1. SnHgS2 (P-3m1), (11-20) surface, 5.4 Å film: GLLB-SC calculated VBM–CBM gap 2.15 eV
2. hexagonal Sn6GeO8 (#186), neutral O vacancy (site 4 of 4), supercell of 30 atoms: r²SCAN-L calculated widest DOS gap near the Fermi level E_F 1.782 eV, calculated energy separation between the highest filled and lowest empty states 1.782 eV
3. orthorhombic CdGePAs (#24): DFT-PBEsol ΔH_f -0.07 eV atom⁻¹
4. V7Ge (I4/mmm), neutral Ge vacancy, 32-atom cell, Ge-rich: DFT-PBEsol defect formation enthalpy ΔH_f 4.00 eV
5. monoclinic Cd4Hg2S3Te3 (#8): DFT-r2SCAN cell volume per atom 30.3 Å^3/atom
6. stannite Cu2CdGeSe4 (I-42m), Ta substituting for Cd, 1 in 4: DFT-r2SCAN cell length a 5.800 Å, lattice constant c 11.12 Å, avg. dopant–NN distance (4 neighbors) 2.429 Å, volumetric strain based on volume per atom 1.296 %
7. tetragonal Al2GeS (#122), (110) surface, 9.9 Å thick: DFT-r2SCAN ionization energy 5.19 eV
8. TaZn3 (P63/mmc): DFT-HSE06 calculated VBM–CBM gap 0.00 eV
9. tetragonal BaAg2Zn2 (#139), Li-for-Zn substitution, substituted fraction x = 1/10: DFT-PBEsol density of states within about 0.4 eV of the Fermi energy 0.499 states/eV per atom
10. monoclinic Nb5GaSb2 (#15), neutral Nb on the Sb site, 32-atom host supercell, chemical potentials taken from the elemental phases: DFT-PBEsol defect formation enthalpy ΔH_f 1.60 eV
11. hexagonal Y3Rh2PdIn3 (#189), (10-10) surface, 19.4 Å thick: DFT-PBEsol surface energy per unit area 1.43 J/m2
12. Cs2Al2P2S (C2/m): DFT-HSE06 shortest interatomic distance 2.288 Å